First-principles data

Compound; Space group; Theory; Remark; E_form [eV/atom]
tetragonal ordered MgSe0.5Te0.5; #123; DFT (PBEsol); -; -1.0
Zr3Bi2; R-3m; DFT (PBEsol); -; -0.3
monoclinic Y6P3TeSe2; #12; HSE06 hybrid DFT; -; -1.9
orthorhombic Hf3ZrTi2Au3Cu3; #35; vdW-DF-cx; doubtful: it includes the strain energy of another functional's geometry; -0.3
cubic RhNiP; #216; OFR2; -; -0.6
tetragonal Ca2PtN2; #139; r2SCAN+rVV10; -; -0.9
orthorhombic GaAl2PBi2; #44; TM; -; 0.0
LaY3In4S12; Pm; r2SCAN+SOC; -; -1.6
Ti3Sn; Pm-3n; RPA@r2SCAN; -; -0.3
tetragonal ordered K0.5Cs0.5MgAs; #99; r2SCAN meta-GGA; -; -0.8
monoclinic NaTaOCl4; #5; DFT-LDA; -; -2.1
tetragonal LaLuS2; #123; MACE-MPA-0 (machine-learned potential); -; -2.0
SrLaIr4; F-43m; r2SCAN meta-GGA; -; -0.6
tetragonal NaBaAgVSe4; #82; DFT (PBEsol); -; -0.9
orthorhombic ordered Ba0.5Ca0.5VNiSb2; #21; r2SCAN meta-GGA; -; -0.5
orthorhombic MgIr3; #44; HSE06 hybrid DFT; -; -0.3
trigonal CrHfAs2; #164; AM05; doubtful: it includes the strain energy of another functional's geometry; -0.5
tetragonal CaIn2GaAl; #119; r2SCAN+SOC; -; -0.2
rhombohedral MgLa2FeSe6; #148; DFT (PBEsol); -; -1.2
Ru5Al; P-6m2; MACE-MPA-0 (machine-learned potential); -; -0.1
tetragonal ZrTiGe; #139; HSE06 hybrid DFT; doubtful: it includes the strain energy of another functional's geometry; -0.8
MgYAuGa; F-43m; rSCAN; -; -0.7
tetragonal Ta2Cu; #139; PET-OMat-S (machine-learned potential); -; 0.1
cubic perovskite rubidium zinc fluoride; #221; DFT-LDA; -; -2.9